{"formula": "PtAg3", "sg": "Pm-3m", "case": "[001], [110] shear strain component = +3.6%", "xc": "r2SCAN", "average distance from each atom to its closest neighbor [Å]": 2.831, "distance from platinum to the closest atom in its first coordination shell [Å]": 2.831, "distance from platinum to the furthest atom in its first coordination sphere [Å]": 2.904}
{"formula": "Ga2Se2Te", "sg": "I41md", "case": "+1.5% biaxial strain in the (001) plane, other dimensions held", "xc": "r2SCAN", "remark": "doubtful", "direction-averaged hole mass m_h (harmonic mean) [m_0]": 0.530}
{"formula": "Co2Cu2In2BiSb", "sg": "P1", "case": "ordering with P1 symmetry, 67% of pairs unlike", "xc": "r2SCAN+rVV10", "remark": "doubtful: it includes the strain energy of another functional's geometry", "total energy with respect to the Pm-ordered phase [meV per atom]": -2.185}
{"formula": "nickeline (NiAs)", "sg": "P63/mmc", "xc": "PET-OMat-S (machine-learned potential)", "lowest zone-center optical phonon frequency (negative if imaginary) [cm⁻¹]": 123.5}
{"formula": "Ga4SbBi3", "sg": "R3m", "case": "[1-100], [0001] shear strain component = +3.38%", "xc": "PBEsol", "D(E) averaged from about 0.2 eV below to about 0.2 eV above E_F [states/eV per atom]": 0.087, "strain energy per atom [meV per atom]": 2.194, "shear stress τ [GPa]": 0.676}
{"formula": "GaAl3P3As", "sg": "P3m1", "xc": "HSE06", "incompressibility [GPa]": 85}
{"formula": "K2Ti4O9", "sg": "C2/m", "xc": "r2SCAN", "CBM effective mass [m_0]": 2.53}
{"formula": "Cd2Be4Se3Te3", "sg": "P3m1", "xc": "PET-OMat-S (machine-learned potential)", "ΔE_f [eV per atom]": -0.5}
{"formula": "Ti5Pt4Au", "sg": "P4/mmm", "xc": "HSE06", "calculated E_g [eV]": 0.0}
{"formula": "Ca6SnSiNF", "sg": "F-43m", "xc": "r2SCAN", "average volume per atom [Å³/atom]": 23}
{"formula": "Ti2MoAl", "sg": "P4/mmm", "xc": "MACE-MPA-0 (machine-learned potential)", "remark": "without LO-TO splitting", "maximum zone-center phonon frequency (no LO-TO splitting) [cm⁻¹]": 268}
{"formula": "CsNa2Bi", "sg": "Pmmn", "xc": "r2SCAN", "ΔE_f [eV per atom]": -0.5}
{"formula": "Ta6MoW4Fe", "sg": "Imm2", "xc": "HSE06", "average volume per atom [Å³/atom]": 16}
{"formula": "FeAlPb", "sg": "I4mm", "xc": "r2SCAN", "remark": "doubtful: two programs disagree under PBEsol", "average volume per atom [Å³/atom]": 19}
{"formula": "BaMnNiAs2", "sg": "I-4m2", "case": "120-degree spiral spin configuration", "xc": "LDA", "D(E) averaged from about 0.4 eV below to about 0.4 eV above E_F [states/eV per atom]": 0.710, "maximum local spin moment [μ_B]": 0.000, "energy relative to the ferromagnetically initialized state [meV per Mn atom]": 0.000}
{"formula": "HfTiV2Si4", "sg": "Pmmm", "xc": "r2SCAN", "average volume per atom [Å³/atom]": 14}